First-principles data

Compound, Theory, Remark, Result
Cmce Ga(001) on P-3m1 MgBr2(0001), r2SCAN+rVV10, this method failed a lab check: work of separation, work of separation 0.22 J/m²
fluorite-structured ThO2(110)/Ir(111) interface, r2SCAN+rVV10 with HSE06 band edges, -, electron barrier 3.51 eV
orthorhombic LaGaO3(001)/cubic ZnTe(110) heterojunction, r2SCAN+rVV10 with HSE06 band edges, -, valence offset (film less substrate) -3.02 eV; conduction offset (film less substrate) 0.45 eV
InP(110) covered by Zr3Si2, r²SCAN, -, interface energy 0.32 J/m²
"amorphous Al2O3–largely disordered BeRe interface, with 4.5 O/nm² at the interface", r²SCAN, a learned potential made the glass; this method failed its lab check, effective work function 4.472 eV
orthorhombic Na2PtO2(001) covered by orthorhombic CoGe2(201), r2SCAN+rVV10, -, shortest distance across 1.95 Å; interface dipole 2.05 eV
amorphous Si0.9Dy0.1O1.95 on monolayer WS2, r2SCAN with hybrid band edges, a learned potential made the glass; this method failed its lab check; 4f levels left out, electron barrier 2.61 eV; hole barrier 4.168 eV
R-3c Ti2O3(0001) on P63/mmc La(0001), r2SCAN+rVV10, -, work of separation 2.28 J/m²; shortest distance across 2.34 Å; contact potential 0.00 eV
cubic Laves phase PrMg2(110)/monoclinic As2Se3(010) interface, r2SCAN+rVV10 with HSE06 band edges, this method failed a lab check: a barrier's change between two metals on one substrate; 4f levels left out, electron barrier 1.30 eV; hole barrier 0.66 eV
β-Ga2O3/β-AlGaO3 heterojunction on a (001) β-Al0.5Ga1.5O3 substrate, a dielectric-dependent hybrid + spin-orbit coupling, this method failed a lab check: barrier for holes, hole barrier from the first layer into the second 0.096 eV
rhombohedral oxyfluoride-structured YOF(0001)/Pt3Sn(111) interface, r2SCAN+rVV10 with HSE06 band edges, -, electron barrier 3.82 eV
cubic GaAs(100)/tetragonal Ba2OTe(001) heterojunction, r2SCAN+rVV10 with HSE06 band edges, -, valence offset (film less substrate) 0.89 eV; conduction offset (film less substrate) -0.22 eV
rutile-structured SnO2(110)/Bi(0001) interface, r2SCAN+rVV10 with HSE06 band edges, -, electron barrier -0.47 eV
amorphous ZrO2–Re3Rh interface, r²SCAN, a learned potential made the glass, work function of the parted electrode 4.528 eV; unrelaxed work of separation 2.456 J/m²
monolayer Bi2Te3 on TiC(100), r2SCAN+rVV10, -, unrelaxed work of separation 0.429 J/m²; spacing 3.084 Å; work function of the contact 4.612 eV; change of vacuum level on adding the sheet -0.031 eV
wurtzite-structured GaN(10−10)/Zn(0001) interface, r2SCAN+rVV10, -, spacing 2.31 Å